DFT results

clean (0001) surface of ruthenium, RuO4 adsorbed on a full inhibitor layer of aniline (bound by aniline → C6H6N* + ½ H2; 1.9 per nm²), less one molecule per cell,, 1.57 nm² cell
functional: transition-state theory on r2SCAN+rVV10
remark: not checked against measurements; with estimated vibrations
molecular desorption activation energy from the local Arrhenius slope at 250 °C: 4.69 eV
base-10 logarithm of the Arrhenius A factor for non-dissociative desorption in s⁻¹ at 250 °C: 17.7
common logarithm of k_des in s⁻¹ for the molecularly adsorbed species leaving intact at 150 °C: -38.1
common logarithm of k_des in s⁻¹ for the molecularly adsorbed species leaving intact at 250 °C: -27.4
common logarithm of k_des in s⁻¹ for the molecularly adsorbed species leaving intact at 350 °C: -20.2

Si3Ge (P-4m2) with P on 2.08% of the Si sites (7.5×10²⁰ cm⁻³), ordered alloy, periodic array of neutral dopants, site beside 4 Si, at the undoped r2SCAN lattice, site symmetry -42m
functional: r2SCAN
remark: the same calculation in HSE06 missed its lab check; another form is close in energy, and other methods may prefer it
[m_opt(SOC) − m_opt(no SOC)]/m_opt(no SOC) for the rigid-band pristine host with the same number of electrons: 0.0 %

O vacancy in a stack of amorphous HfO2 and amorphous SiO2 between TiN(001) electrodes with 1.7 more O per nm², 9.1 Å from the electrode's outer plane at interface 1 (with the amorphous HfO2) and 3.2 Å from the boundary between the oxides, in the amorphous HfO2, at a site bonded to 4 Hf, 8.6×10¹³ per cm²
functional: HSE06
remark: one site in one model; includes a wider rearrangement of the stack; not checked against measurements
defect formation energy at the electrode Fermi level, referenced to O2 molecules: 5.13 eV
oxygen scavenging energy of this site, with the O ending as an interstitial in the electrode interior (negative = favorable): 6.77 eV
energy to transfer this site's O onto an already vacant N site of the electrode (negative if energetically favourable): 1.15 eV
ΔE(O: this site → nearer interface), negative if favorable: 0.62 eV

gaseous CF3CC
functional: ωB97M-V//ωB97X-D3(BJ)
remark: not checked against measurements
adiabatic EA: 4.19 eV

a-InGaZnO4 model prepared by cooling at 270 K/ps, O atom (of those within 4 Å) whose 1s level changes most at an O vacancy (charge 0)
functional: r2SCAN with a full core hole
remark: such values missed their lab check; a learned potential made the glass; some sites aren't minima in HSE06; some sites include a lasting rearrangement of the glass
average oxygen K-edge X-ray absorption threshold of 16 sites, taken where the cross section reaches 0.25 Mb with 1 eV broadening and calibration against the measured peak of ZnO: 531.71 eV
O K-edge XANES onset energy (minimum across 16 sites, 0.25 Mb cross-section criterion, 1 eV broadening, energy scale aligned with the measured ZnO peak): 530.94 eV
max E_onset of the O K edge (16 sites, σ_abs = 0.25 Mb, broadening 1 eV, aligned to exp. ZnO peak): 532.40 eV
site-to-site variation in the oxygen K-edge onset (1σ, 16 sites): 0.47 eV
centre of gravity of the oxygen K-edge absorption spectrum over 528–548 eV, with 1 eV broadening and calibration to the measured peak of ZnO, averaged across 16 sites: 538.52 eV
centroid energy Ec of the O K-edge X-ray absorption spectrum (integration window 528–548 eV, 1 eV broadening, measured ZnO peak as energy calibrant, smallest value for 16 sites): 538.17 eV

amorphous SiO2 with 4.1 OH groups/nm², surface O atom (bonded to Si, and to Al of the adsorbate; 2.2 Å below the adsorbate-free surface's top heavy atom) beside reacted AlMe3 (split into C2H6Al (on O) and CH3 (on Si)), coverage 0.69 per nm²
functional: HSE06 ΔSCF on r2SCAN+rVV10 geometries
remark: its lab check passed, but had no case like this; one small patch, and a learned potential made the glass; the surface is metastable, as it has a lower form; other products may be lower
O 1s binding energy (referenced to the vacuum level of the adsorbate-free surface, calibrated to one measured line): 536.56 eV
XPS chemical shift of O 1s from the substrate component: -1.61 eV

gas-phase reaction CH2CHNH2 → CH2CNH + H2
functional: r2SCAN+rVV10//PBE0-D3(BJ)
remark: not checked against measurements
reaction enthalpy ΔrH at T = 298 K: 126.2 kJ mol⁻¹

solid La(C11H17)3 (C11H17 has SMILES CCc1c(C)c(C)[c-](C)c1C), molecular crystal, space group P-1, 2 formula units per primitive cell
functional: rev-vdW-DF2
remark: this method missed its lab check on differences between like compounds; this functional's sublimation energies depend on the pseudopotentials
static sublimation energy without vibrational contributions: 175.7 kJ mol⁻¹
estimated sublimation enthalpy ΔH_sub at 298 K (static ΔE_sub − 2RT): 170.8 kJ mol⁻¹
negative of the intermolecular lattice energy: 180.6 kJ mol⁻¹
energy change on relaxing an isolated molecule from its crystal geometry: -4.9 kJ mol⁻¹